First-principles data

- monoclinic ZrO2 [#14], indium-for-zirconium substitution (InZr), 1 in 16: MACE-MPA-0 (machine-learned potential) substitution energy 6.40 eV
- cubic GaCoMo [#216], vanadium-for-molybdenum substitution, 1 in 8: PET-OMat-S (machine-learned potential) substitution energy -0.32 eV
- tetragonal Rh2NiS4 [#141], phosphorus-for-sulfur substitution (PS), 1 in 16: PBEsol substitution energy 0.23 eV
- Sb2SeTe2 [P-1], Br substituting for Se (6-fold site), 1 in 6: rev-vdW-DF2 substitution energy -0.14 eV
- Ga2Te5 [I4/m], Pt substituting for Ga, 1 in 8: N12 (remark: doubtful: it includes the strain energy of another functional's geometry) substitution energy 1.57 eV
- Ba4SiCl4 [C2/m], K substituting for Ba (next to 4 Cl and 2 Si), 1 in 12: SevenNet-l3i5 (machine-learned potential) substitution energy 1.05 eV
- monoclinic Zn7HgSeTe7 [#6], iodine-for-tellurium substitution (ITe) (site 3 of 7), 1 in 14: r2SCAN substitution energy 1.12 eV
- TiSn2O6 [P42/mnm], Cl substituting for O (site 2 of 2), 1 in 24: r2SCAN substitution energy 3.83 eV